DFT results

WNbTe₄ (space group P6̄m2, hexagonal)
functional: DFT (LDA)
density of states within about 0.2 eV of the Fermi level: 0.562 states/eV per atom

Cu (space group Fm3̄m, cubic), external pressure of 8 GPa
functional: r²SCAN+D3(BJ)
density of states within about 0.2 eV of the Fermi level: 0.273 states/eV per atom
mean Fermi velocity: 11.71 10⁵ m/s

In5Ga3P3Sb5 (space group Pm)
functional: r²SCAN+D4
remark: doubtful: it includes the strain energy of another functional's geometry
energy of formation: -0.21 eV per atom

InGa2AlO6 (space group R3), -0.5% uniaxial strain along [1-100]
functional: HSE06@PBE
calculated band gap: 4.35 eV

cubic perovskite SnKI₃ (space group Pm3̄m, cubic)
functional: DFT-PBEsol
volume: 45.7 Å³ per atom

Li₂Na₃Cl₅ (space group C2/m, monoclinic)
functional: DFT-PBE
mean electron mass: 0.43 electron masses

cubic KGeI₃
functional: DFT-r2SCAN
mean electron mass: 0.09 electron masses

Zn₃CdSe₂Te₂ (space group Pm, monoclinic), under biaxial strain of -2.4% in the (001) plane
functional: HSE06@PBE
calculated band gap: 1.35 eV

PbCdSSe (space group R3m), +1.5% biaxial strain in the (0001) plane
functional: rev-vdW-DF2
calculated smallest direct gap: 1.103 eV

GeSi₃ (space group R3m, rhombohedral), external pressure of 1 GPa
functional: DFT-PBEsol
change in volume: -1.103 %

Mn2NiGaN (space group P4/mmm), +5.4% shear strain between [001] and [100]
functional: PW91
net moment: 0.65 μB per atom

Tl₂CO₃ (space group C2/m, monoclinic)
functional: DFT-r2SCAN
lattice constant a: 11.02 Å
lattice constant b: 5.531 Å
lattice constant c: 6.923 Å
density: 7.497 g/cm³
mean distance to the nearest neighbour: 1.777 Å
β of the conventional cell: 100.2 °
experimental value: density = 7.11 g/cm³ (monoclinic, 298 K)